[transition-state theory on ωB97M-V//r2SCAN+rVV10] hydroxylated monoclinic ZrO2(-111), with 4.5 bridging OH per nm², reaction O-H* + Ru(EtCp)2 → O-Ru(EtCp)* + EtCpH (Ru(EtCp)2 = bis(ethylcyclopentadienyl)ruthenium) at a full inhibitor layer of bis(dimethylamino)dimethylsilane (bound by SiMe2(NMe2)2 + H* → SiC4H12N* + C2H7N; 2.3 per nm²), less one molecule per cell,, 1.33 nm² cell, gas at 10 Pa (remark: not checked against measurements; with estimated vibrations): common logarithm of the net per-site reaction rate in s⁻¹ at 150 °C, competition from other reactions ignored = -23.7, common logarithm of the net per-site reaction rate in s⁻¹ at 250 °C, competition from other reactions ignored = -19.0, common logarithm of the net per-site reaction rate in s⁻¹ at 350 °C, competition from other reactions ignored = -16.2
[transition-state theory on rev-vdW-DF2//r2SCAN+rVV10] amorphous SiO2 with 4.1×10¹⁴ OH/cm², reaction [C3H8Si]H* + RuO4 → [C3H8Si]ORuO2(OH)* at a full inhibitor layer of (dimethylamino)trimethylsilane (bound by SiMe3(NMe2) + H* → SiC3H9* + C2H7N; 2.8 per nm²), less one molecule per cell,, A = 1.45 nm², P = 10 Pa (remark: not checked against measurements; one patch of a glass that a learned potential made; the slab has a lower form; with estimated vibrations): common logarithm of the net per-site reaction rate in s⁻¹ at 150 °C, competition from other reactions ignored = -10.6, common logarithm of the net per-site reaction rate in s⁻¹ at 250 °C, competition from other reactions ignored = -8.9, common logarithm of the net per-site reaction rate in s⁻¹ at 350 °C, competition from other reactions ignored = -9.2
[transition-state theory on optB88-vdW//r2SCAN+rVV10] bare TiN(100) slab, reaction Ru(tmm)(CO)3 → Ru(tmm)(CO)2* + CO* (Ru(tmm)(CO)3 = tricarbonyl(trimethylenemethane)ruthenium) at a full inhibitor layer of ethanol (bound by EtOH → C2H5O* + ½ H2; 6.7 per nm²), less one molecule per cell,, A = 1.78 nm², P = 10 Pa (remark: not checked against measurements; the product can fall back, so it assumes a further step that takes 1 s; with estimated vibrations): common logarithm of the net per-site reaction rate in s⁻¹ at 150 °C, competition from other reactions ignored = -23.9, common logarithm of the net per-site reaction rate in s⁻¹ at 250 °C, competition from other reactions ignored = -21.9, common logarithm of the net per-site reaction rate in s⁻¹ at 350 °C, competition from other reactions ignored = -20.5
[transition-state theory on r2SCAN+rVV10] clean (0001) facet of Ru, reaction Ru(tmm)(CO)3 → Ru(tmm)(CO)3* (between the inhibitors; Ru(tmm)(CO)3 = tricarbonyl(trimethylenemethane)ruthenium) at a full inhibitor layer of ethanol (bound by EtOH → C2H5O* + ½ H2; 5.7 per nm²), less one molecule per cell,, A = 1.57 nm², P = 10 Pa (remark: not checked against measurements; from a constrained structure, not a true saddle; the inhibitors move aside, over an unknown barrier; the top may be a constrained point on the way into the layer; with estimated vibrations): common logarithm of the net per-site reaction rate in s⁻¹ at 150 °C, competition from other reactions ignored = -4.5, common logarithm of the net per-site reaction rate in s⁻¹ at 250 °C, competition from other reactions ignored = -4.0, common logarithm of the net per-site reaction rate in s⁻¹ at 350 °C, competition from other reactions ignored = -3.6
[transition-state theory on rev-vdW-DF2//r2SCAN+rVV10] clean (111) facet of Cu, reaction Hf(NMe2)4 → Hf(NMe2)3* + NMe2* (Hf(NMe2)4 = tetrakis(dimethylamido)hafnium) at a full inhibitor layer of hexafluoroacetylacetone (enol) (bound by Hhfac → C5HO2F6* + ½ H2; 2.7 per nm²), less one molecule per cell,, A = 1.48 nm², P = 10 Pa (remark: not checked against measurements; the inhibitors move aside, over an unknown barrier; the product can fall back, so it assumes a further step that takes 1 s; with estimated vibrations): common logarithm of the net per-site reaction rate in s⁻¹ at 150 °C, competition from other reactions ignored = -27.9, common logarithm of the net per-site reaction rate in s⁻¹ at 250 °C, competition from other reactions ignored = -26.1, common logarithm of the net per-site reaction rate in s⁻¹ at 350 °C, competition from other reactions ignored = -24.9
[transition-state theory on r2SCAN+rVV10] amorphous Al2O3 with 7.2×10¹⁴ OH/cm², reaction C5H15N2OSi* + H* → C5H16N2OSi at a full inhibitor layer of tris(dimethylamino)(methyl)silane (bound by SiMe(NMe2)3 + H* → SiC5H15N2* + C2H7N; 1.8 per nm²), 1.11 nm² surface unit cell (remark: this method missed its lab check on layers' densities and losses; one patch of a glass that a learned potential made; the slab has a lower form): common logarithm of the net per-site reaction rate in s⁻¹ at 150 °C, competition from other reactions ignored = -1.6, common logarithm of the net per-site reaction rate in s⁻¹ at 250 °C, competition from other reactions ignored = 2.6, common logarithm of the net per-site reaction rate in s⁻¹ at 350 °C, competition from other reactions ignored = 5.4, common logarithm of the net per-site reaction rate in s⁻¹ at 450 °C, competition from other reactions ignored = 7.4
[transition-state theory on r2SCAN+rVV10] clean (0001) facet of Co, reaction Ru(EtCp)2 → C14H17Ru* + H* (by C-H scission; Ru(EtCp)2 = bis(ethylcyclopentadienyl)ruthenium) at a full inhibitor layer of aniline (bound by aniline → C6H6N* + ½ H2; 2.0 per nm²), A = 1.47 nm², P = 10 Pa (remark: not checked against measurements; assumes that the H is carried off; the inhibitors move aside, over an unknown barrier; with estimated vibrations): common logarithm of the net per-site reaction rate in s⁻¹ at 150 °C, competition from other reactions ignored = -5.8, common logarithm of the net per-site reaction rate in s⁻¹ at 250 °C, competition from other reactions ignored = -5.0, common logarithm of the net per-site reaction rate in s⁻¹ at 350 °C, competition from other reactions ignored = -4.3
[transition-state theory on optB88-vdW//r2SCAN+rVV10] clean (110) facet of W, reaction Hf(NMe2)4 → C8H23HfN4* + H* (by C-H scission; Hf(NMe2)4 = tetrakis(dimethylamido)hafnium) at a full inhibitor layer of butanal (bound by butanal → C4H7O* + ½ H2; 4.0 per nm²), A = 1.48 nm², P = 10 Pa (remark: not checked against measurements; a product has no bond to the surface, and might desorb; an unconfirmed saddle; assumes that the H is carried off; with estimated vibrations): common logarithm of the net per-site reaction rate in s⁻¹ at 150 °C, competition from other reactions ignored = -12.0, common logarithm of the net per-site reaction rate in s⁻¹ at 250 °C, competition from other reactions ignored = -11.0, common logarithm of the net per-site reaction rate in s⁻¹ at 350 °C, competition from other reactions ignored = -10.3
[transition-state theory on HSE06-D3(BJ)//r2SCAN+rVV10] OH-covered Cu2O(100) (5.6 bridging OH per nm²), a model for native Cu oxide, reaction O-[C3H9Si]* + HfCl4 → O-HfCl3* + [C3H9Si]Cl at a full inhibitor layer of (dimethylamino)trimethylsilane (bound by SiMe3(NMe2) + H* → SiC3H9* + C2H7N; 2.8 per nm²), less one molecule per cell,, A = 1.43 nm², P = 10 Pa (remark: not checked against measurements; with estimated vibrations): common logarithm of the net per-site reaction rate in s⁻¹ at 150 °C, competition from other reactions ignored = -14.7, common logarithm of the net per-site reaction rate in s⁻¹ at 250 °C, competition from other reactions ignored = -9.4, common logarithm of the net per-site reaction rate in s⁻¹ at 350 °C, competition from other reactions ignored = -6.1
[transition-state theory on HSE06-D3(BJ)//r2SCAN+rVV10] amorphous TiO2 with 4.1×10¹⁴ OH/cm², reaction O-[C4H12NSi]* + MoO2Cl2 → O-MoOCl2(O[C4H12NSi])* at a full inhibitor layer of bis(dimethylamino)dimethylsilane (bound by SiMe2(NMe2)2 + H* → SiC4H12N* + C2H7N; 2.0 per nm²), A = 1.46 nm², P = 10 Pa (remark: not checked against measurements; one patch of a glass that a learned potential made; the product can fall back, so it assumes a further step that takes 1 s; with estimated vibrations): common logarithm of the net per-site reaction rate in s⁻¹ at 250 °C, competition from other reactions ignored = -3.3, common logarithm of the net per-site reaction rate in s⁻¹ at 400 °C, competition from other reactions ignored = -5.7, common logarithm of the net per-site reaction rate in s⁻¹ at 550 °C, competition from other reactions ignored = -7.2
[transition-state theory on HSE06-D3(BJ)//r2SCAN+rVV10] amorphous HfO2 with 6.7×10¹⁴ OH/cm², reaction Hf(NEtMe)4 → HfC12H32N4(H)* (in which the surface's O-H bond parts, with what it took from the surface in brackets; Hf(NEtMe)4 = tetrakis(ethylmethylamido)hafnium) at a full inhibitor layer of butylphosphonic acid (bound by BuPO3H2 + OH* → PC4H10O3* + H2O; 3.3 per nm²), A = 1.19 nm², P = 10 Pa (remark: not checked against measurements; an unconfirmed saddle; one patch of a glass that a learned potential made; the product can fall back, so it assumes a further step that takes 1 s; with estimated vibrations): common logarithm of the net per-site reaction rate in s⁻¹ at 150 °C, competition from other reactions ignored = -20.7, common logarithm of the net per-site reaction rate in s⁻¹ at 250 °C, competition from other reactions ignored = -20.6, common logarithm of the net per-site reaction rate in s⁻¹ at 350 °C, competition from other reactions ignored = -20.6
[transition-state theory on r2SCAN+rVV10] amorphous MoO3 with 4.1 OH per nm² (a model of molybdenum's native oxide), reaction [C4H9O3P]H* + MoO2Cl2 → [C4H9O3P]MoO2Cl* + HCl at a full inhibitor layer of butylphosphonic acid (bound by BuPO3H2 + OH* → PC4H10O3* + H2O; 3.4 per nm²), 1.46 nm² cell, gas at 10 Pa (remark: not checked against measurements; a chelated product may be lower; from a constrained structure, not a true saddle; one patch of a glass that a learned potential made; with estimated vibrations): common logarithm of the net per-site reaction rate in s⁻¹ at 250 °C, competition from other reactions ignored = 0.5, common logarithm of the net per-site reaction rate in s⁻¹ at 400 °C, competition from other reactions ignored = 0.1, common logarithm of the net per-site reaction rate in s⁻¹ at 550 °C, competition from other reactions ignored = -0.1
[transition-state theory on rev-vdW-DF2//r2SCAN+rVV10] clean (110) facet of Mo, reaction MoCl5 → MoCl4* + Cl* at a full inhibitor layer of acetic acid (bound by AcOH → C2H3O* + O* + ½ H2; 3.9 per nm²), less one molecule per cell,, A = 1.54 nm², P = 10 Pa (remark: not checked against measurements; an upper limit; its electronic state is in doubt; the inhibitors move aside, over an unknown barrier; with estimated vibrations): common logarithm of the net per-site reaction rate in s⁻¹ at 250 °C, competition from other reactions ignored = 4.1, common logarithm of the net per-site reaction rate in s⁻¹ at 400 °C, competition from other reactions ignored = 4.1, common logarithm of the net per-site reaction rate in s⁻¹ at 550 °C, competition from other reactions ignored = 4.0
[transition-state theory on ωB97M-V//r2SCAN+rVV10] amorphous Si3N4 with surface densities of 4.3 NH2 and 4.3 NH per nm², reaction C4H7O2* + H* → C3H8 + CO2* at a full inhibitor layer of butanoic acid (bound by nPrCOOH + NH2* → C4H7O2* + NH3; 4.3 per nm²), 1.16 nm² surface unit cell (remark: r2SCAN+rVV10 missed its lab check on layers' densities and losses; its edge-sharing tetrahedra may be unusually reactive; one patch of a glass that a learned potential made; the loss may only thin the layer; the slab has a lower form): common logarithm of the net per-site reaction rate in s⁻¹ at 150 °C, competition from other reactions ignored = -33.0, common logarithm of the net per-site reaction rate in s⁻¹ at 250 °C, competition from other reactions ignored = -24.2, common logarithm of the net per-site reaction rate in s⁻¹ at 350 °C, competition from other reactions ignored = -18.1, common logarithm of the net per-site reaction rate in s⁻¹ at 450 °C, competition from other reactions ignored = -13.8
[transition-state theory on optB88-vdW//r2SCAN+rVV10] hydroxylated hexagonal La2O3(0001), with 10.0 OH per nm², reaction OH* + BuSH → SBu* + H2O (BuSH = butanethiol), 1.20 nm² cell, gas at 10 Pa (remark: r2SCAN+rVV10 missed its lab check on sticking probabilities; an upper limit; includes a rearrangement of the surface; no saddle was found; the slab has a lower form; the surface has many forms, and lower ones may exist): common logarithm of the net per-site reaction rate in s⁻¹ at 150 °C, competition from other reactions ignored = 4.4, common logarithm of the net per-site reaction rate in s⁻¹ at 250 °C, competition from other reactions ignored = 4.2, common logarithm of the net per-site reaction rate in s⁻¹ at 350 °C, competition from other reactions ignored = 4.0, common logarithm of the net per-site reaction rate in s⁻¹ at 450 °C, competition from other reactions ignored = 3.9
[transition-state theory on rev-vdW-DF2//r2SCAN+rVV10] bare Ta(110), reaction MoCl5 → MoCl4* + Cl*, 1.23 nm² cell, gas at 10 Pa (remark: this method missed its lab check on sticking probabilities; a lower, reacted state exists; no saddle was found; the path is probably at a poor site; the product can fall back, so it assumes a further step that takes 1 s): common logarithm of the net per-site reaction rate in s⁻¹ at 150 °C, competition from other reactions ignored = -1.9, common logarithm of the net per-site reaction rate in s⁻¹ at 250 °C, competition from other reactions ignored = -1.6, common logarithm of the net per-site reaction rate in s⁻¹ at 350 °C, competition from other reactions ignored = -1.4, common logarithm of the net per-site reaction rate in s⁻¹ at 450 °C, competition from other reactions ignored = -1.3
[transition-state theory on r2SCAN+rVV10] bare (001) face of TiSi2 in the C54 structure (Strukturbericht notation), reaction HfCl4 → HfCl3* + Cl* at a full inhibitor layer of aniline (bound by aniline → C6H6N* + H*; 4.5 per nm²), A = 1.57 nm², P = 10 Pa (remark: not checked against measurements; from a constrained structure, not a true saddle; the inhibitors move aside, over an unknown barrier; the product can fall back, so it assumes a further step that takes 1 s; the slab has a lower form; the top may be a constrained point on the way into the layer; with estimated vibrations): common logarithm of the net per-site reaction rate in s⁻¹ at 150 °C, competition from other reactions ignored = -30.1, common logarithm of the net per-site reaction rate in s⁻¹ at 250 °C, competition from other reactions ignored = -27.0, common logarithm of the net per-site reaction rate in s⁻¹ at 350 °C, competition from other reactions ignored = -24.8
[transition-state theory on r2SCAN+rVV10] amorphous InGaZnO4 with 6.9×10¹⁴ OH/cm², reaction HfCl4 → HfCl3* + Cl* at a full inhibitor layer of aniline (bound by aniline + OH* → C6H6N* + H2O; 4.3 per nm²), A = 1.16 nm², P = 10 Pa (remark: not checked against measurements; an unconfirmed saddle; one patch of a glass that a learned potential made; the product can fall back, so it assumes a further step that takes 1 s; the slab has a lower form; with estimated vibrations): common logarithm of the net per-site reaction rate in s⁻¹ at 150 °C, competition from other reactions ignored = -16.4, common logarithm of the net per-site reaction rate in s⁻¹ at 250 °C, competition from other reactions ignored = -15.9, common logarithm of the net per-site reaction rate in s⁻¹ at 350 °C, competition from other reactions ignored = -15.6
[transition-state theory on r2SCAN+rVV10] Si(100)-(2×1), with one H on each dimer atom, reaction Ru(C6H6)(chd) → RuC12H14(H)* (in which its Ru-C bond parts, with what it took from the surface in brackets; Ru(C6H6)(chd) = (benzene)(1,3-cyclohexadiene)ruthenium), 1.18 nm² cell, gas at 10 Pa (remark: this method missed its lab check on sticking probabilities; a lower path may exist; the product can fall back, so it assumes a further step that takes 1 s; with estimated vibrations): common logarithm of the net per-site reaction rate in s⁻¹ at 150 °C, competition from other reactions ignored = -10.8, common logarithm of the net per-site reaction rate in s⁻¹ at 250 °C, competition from other reactions ignored = -11.5, common logarithm of the net per-site reaction rate in s⁻¹ at 350 °C, competition from other reactions ignored = -12.1, common logarithm of the net per-site reaction rate in s⁻¹ at 450 °C, competition from other reactions ignored = -12.5
[transition-state theory on r2SCAN+rVV10] amorphous Ta2O5 with 4.7×10¹⁴ OH/cm², reaction O-[C5H13O2Si]* + HfCl4 → O-HfCl3* + [C5H13O2Si]Cl at a full inhibitor layer of trimethoxy(propyl)silane (bound by Si(nPr)(OMe)3 + H* → SiC5H13O2* + CH4O; 1.6 per nm²), less one molecule per cell,, A = 1.27 nm², P = 10 Pa (remark: not checked against measurements; one patch of a glass that a learned potential made; the slab has a lower form; with estimated vibrations): common logarithm of the net per-site reaction rate in s⁻¹ at 150 °C, competition from other reactions ignored = -16.1, common logarithm of the net per-site reaction rate in s⁻¹ at 250 °C, competition from other reactions ignored = -10.5, common logarithm of the net per-site reaction rate in s⁻¹ at 350 °C, competition from other reactions ignored = -6.9
[transition-state theory on r2SCAN+rVV10] bare Pt(111), reaction MoO2Cl2 → MoO2Cl* + Cl* at a full inhibitor layer of acetylacetone (enol) (bound by Hacac → C5H7O2* + ½ H2; 2.4 per nm²), less one molecule per cell,, 1.67 nm² cell, gas at 10 Pa (remark: not checked against measurements; the product can fall back, so it assumes a further step that takes 1 s; with estimated vibrations): common logarithm of the net per-site reaction rate in s⁻¹ at 250 °C, competition from other reactions ignored = -0.1, common logarithm of the net per-site reaction rate in s⁻¹ at 400 °C, competition from other reactions ignored = -0.1, common logarithm of the net per-site reaction rate in s⁻¹ at 550 °C, competition from other reactions ignored = -1.8